DFT results

According to HSE06, Ir3SiGe (#10) (1/1 SL) (remark: doubtful: it includes the strain energy of another functional's geometry) has an E_f of -0.57 eV/atom.
At the r²SCAN level, W2IrPt (#25) (3/3 SL) shows a mean atomic volume of 15.1 Å3/atom.
At the PBEsol level, Ni2AlSiGe2 (#1) shows an E_f of -0.40 eV/atom.
According to PET-OMAD-S (machine-learned potential), LaAlTeSe (#6) (1/1 SL) has an E_f of -1.12 eV/atom.
According to PBEsol, InCu5 (#164) has an E_f of 0.20 eV/atom.
At the PBEsol level, Gd2SbO2 (#139) shows a magnetization M of 2.79 μB/atom.
According to PET-OMat-S (machine-learned potential), Sc4Fe4Si3Ge (#6) has an elastic Debye temperature θ_D of 465.5 K.
At the PBEsol level, tetragonal BaO2 (#139) (remark: doubtful: it relaxed to a cell whose proportions differ from the given one's by over 8%) shows an E_f of -1.97 eV/atom. Experiment gives BaO2 (I4/mmm) a formation enthalpy of -629.7 kJ/mol (298 K).
At the PBEsol+DMFT level, TiW2N (P4/nmm) shows a largest lasting magnetic moment of any d shell in the paramagnetic regime of 0.053 Bohr magnetons, a max. d-shell μ_inst of 1.484 Bohr magnetons and a m*/m_band of 1.050.
At the PBEsol level, HfRh2P2 (P-3m1) shows a density of electronic states g(E) within roughly 0.4 eV on either side of the Fermi level of 0.496 states/eV per atom.
At the SCAN level, SnSi3 (#122) shows a directionally averaged hole effective mass (harmonic mean) of 0.220 mₑ.
According to PBEsol, CdHgC2N4 (R-3m) (1 + 1 superlattice) has an average electron effective mass of 0.64 mₑ.
According to LDA, Co4PdPtNi6 (#156) (1/1 SL) has a density of electronic states g(E) within roughly 0.4 eV on either side of the Fermi level of 1.320 states/eV per atom, a DOS spin polarization near E_F of -62.15 % and a max. atomic spin moment m_s of 1.745 Bohr magnetons.
According to r²SCAN, TaRhAu (#107) has an E_f of -0.39 eV/atom.
At the HSE06 level, Y3PSbAs (#123) (1/1 SL) (remark: doubtful: the k-mesh, or the interpolation on it, may be too coarse) shows a density of electronic states g(E) within roughly 0.4 eV on either side of the Fermi level of 0.069 states/eV per atom.
At the PET-OMat-S (machine-learned potential) level, Mg2Zn2S2SeTe (Pmm2) (1 + 1 superlattice) shows a mean atomic volume of 24.9 Å3/atom.
At the HISS level, FeCoRuGe (F-43m) (1 + 1 superlattice) shows a calculated E_g of 0.00 eV.
At the r2SCAN+rVV10 level, Hf2TaWSi2 (Pmn21) (2 + 2 superlattice) shows a density of electronic states g(E) within roughly 0.4 eV on either side of the Fermi level of 0.237 states/eV per atom.
According to r²SCAN, TaNbN2 (#51) (1/1 SL) has a mean bond length at the Ta site for 6-fold coordination of 2.209 Å.
At the PBEsol level, Cd2Mg4S2Te3Se (Cm) shows a directionally averaged hole effective mass (harmonic mean) of 0.318 mₑ.
At the PET-OMat-S (machine-learned potential) level, InBAl4P2Sb4 (Pmm2) (2 + 2 superlattice) shows an E_f of -0.03 eV/atom.
According to HSE06, Zr2Al (#63) has a density of electronic states g(E) within roughly 0.4 eV on either side of the Fermi level of 0.653 states/eV per atom.
At the r2SCAN+SOC level, MgLaGa4 (F-43m) shows an E_f of -0.29 eV/atom.
At the SevenNet-0 (machine-learned potential) level, Ca4LaLuGe2N2 (#123) (1/1 SL) shows a mean atomic volume of 22.1 Å3/atom.
At the PBEsol level, Nb5V5Cr2 (#51) (2/2 SL) shows a calculated E_g of 0.00 eV.
At the PBEsol level, Ti8VMo (#83) (1/1 SL) shows an E_f of 0.02 eV/atom.
According to HSE06, chalcopyrite CuInS2 (#122) has a calculated E_g of 1.23 eV. When it is measured, the band gap is 1.53 eV (chalcopyrite, 300 K).
At the PBEsol level, Rb2SrCaAsP (#25) (1/1 SL) shows a bulk modulus K of 22 GPa.
At the PET-MAD-S 1.6 (machine-learned potential) level, Rb2Cu2SSe (#38) shows an elastic Debye temperature θ_D of 164.4 K.
At the PBEsol level, Ba2SrMgSe2S2 (#10) (2/2 SL) shows an average electron effective mass of 0.42 mₑ.
At the PBEsol level, U2CuAuSn2 (#187) (1/1 SL) shows a mean atomic volume of 20.1 Å3/atom.
According to PBEsol, HfZr2Rh3 (Immm) has a density of electronic states g(E) within roughly 0.4 eV on either side of the Fermi level of 0.517 states/eV per atom.